Computed values

compound  symmetry  method  remark  result
ScCo3B2  P6/mmm, #191  r2SCAN  -  average QTAIM charge of Sc 1.61 e; average QTAIM charge of Co -0.25 e; average QTAIM charge of B -0.43 e
Y2RhPtSi4  Amm2, #38  r2SCAN  -  Y 4d orbital occupancy per atom 2.2; centroid of the occupied Y 4d PDOS (EF = 0) -2.70 eV; Rh 4d orbital occupancy per atom 8.4; centroid of the occupied Rh 4d PDOS (EF = 0) -3.46 eV; Pt 5d orbital occupancy per atom 8.9; centroid of the occupied Pt 5d PDOS (EF = 0) -4.81 eV
cubic Laves phase ZrNi2  -  r2SCAN  -  Zr 4d orbital occupancy per atom 3.2; centroid of the occupied Zr 4d PDOS (EF = 0) -2.71 eV; Ni 3d orbital occupancy per atom 8.8; centroid of the occupied Ni 3d PDOS (EF = 0) -2.34 eV
Sr2AgAu3Sb4  P-4m2  r²SCAN+rVV10  -  Sb 5p orbital occupancy per atom 3.9; centroid of the occupied Sb 5p PDOS (EF = 0) -3.43 eV
calcium ferrite-type strontium indate  -  r2SCAN  -  elastic stiffness constant C44 70.6 GPa; elastic stiffness constant C55 70.0 GPa; elastic stiffness constant C66 62.5 GPa
Sr3Ni6Sb4P2  Immm, #71  r2SCAN  -  D(EF) 0.63 per eV per atom
Na2Bi2PaSe6  C2/m, #12  r²SCAN+rVV10  -  Se 4p orbital occupancy per atom 4.6; band center ε_4p − E_VBM of occupied Se states -3.11 eV
AgFe2S3  P2_1/c, #14  HSE06  -  calculated bandgap 2.17 eV
RhPd2Sn2  Cmc2_1, #36  r2SCAN  -  Sn 5p orbital occupancy per atom 2.5; centroid of the occupied Sn 5p PDOS (EF = 0) -3.91 eV
Na2Cr2TiS6  C2/m, #12  r2SCAN  -  calculated smallest valence-to-conduction band separation at the same k-point 1.21 eV
Ag2InAl  Pmm2, #25  r2SCAN  metallic, and in good metals electrons carry most of the heat  B/G 3.05; longitudinal elastic wave velocity (vl) 3.86 km/s; shear wave velocity 1.84 km/s; average acoustic velocity 2.07 km/s; Debye temperature (ΘD) 233 K; minimum lattice thermal conductivity κ_min 0.60 W m⁻¹ K⁻¹
C8H9BrF3NO  P1  r²SCAN+rVV10  -  conduction-band effective mass 13° off the ac-plane normal 1.3 m0; a-axis electron effective mass 7.9 m0
Tl2BaSnTe4  I-42m, #121  HSE06  -  calculated bandgap 0.84 eV
TiNb4S8  P6_3/mmc, #194  r2SCAN  -  average QTAIM charge of Ti 1.76 e; average QTAIM charge of Nb 1.53 e; average QTAIM charge of S -0.99 e
Li2CeNiO4  I-4m2  r²SCAN+U  -  energy of the next same-spin conduction band above the lowest conduction band 0.00 eV; valence-band hole effective mass 1.6 m0; density of states effective mass of holes 1.8 m0; effective density of states in the valence band at room temperature 6.1e+19 per cm³; spacing between the uppermost valence band and the next one of like spin 0.46 eV
GeS (germanium monosulfide)  Fddd, #70  r²SCAN + SOC  -  valence-band spin splitting 0.00 meV; linear-in-k valence-band spin-splitting parameter 0.00 eV Å; spin-orbit-induced spin splitting in the conduction band 0.00 meV; spin-splitting parameter α of the conduction band 0.00 eV Å
Cs2Np2O7  C2/m  r2SCAN  -  average electron effective mass 3.70 m0
RuInSn  P4/nmm, #129  r2SCAN  -  ΔEf -0.16 eV/atom
C15H13NO3  P-1, #2  r²SCAN+rVV10  -  hole eff. mass (15° from [11−1]) 1.8 m0; hole eff. mass (6° from [111]) 8.7 m0; hole eff. mass (5° from [1−10]) 19 m0
double perovskite Lu2NiMnO6  -  r²SCAN+U  -  elastic stiffness constant C44 119 GPa; elastic stiffness constant C55 84.2 GPa; elastic stiffness constant C66 102 GPa; elastic stiffness constant C15 -1.4 GPa; elastic stiffness constant C25 -5.0 GPa; elastic stiffness constant C35 11.6 GPa
CoNiGa2  Cmcm  r2SCAN  -  unscreened Drude plasma energy 6.30 eV; lowest volume plasmon energy Ep 17.94 eV; solar energy absorption of an opaque layer 43 %; visible light transmission (VLT) through a 10 nm film 34 %; spectral width of the indefinite-permittivity range 0.00 eV; mean ε2 over 800–2500 nm (interband only, no Drude term) 13
Cs2TlYbF6  Fm-3m, #225  r²SCAN shifted to the HSE06 gap  -  refractive index in the long-wavelength limit 1.51; ε∞ 2.28; n at 589 nm 1.52; Vd 71; photon energy at which the direct absorption coefficient reaches 1 μm⁻¹ 4.66 eV; calculated absorption onset energy minus bandgap 0.05 eV
Y2Zn3Al  Cm  r2SCAN  -  average volume per atom 20.0 Å³/atom
Ta2SeS2  P2_1/m, #11  r2SCAN  -  N(EF) including spin-orbit coupling 0.39 per eV per atom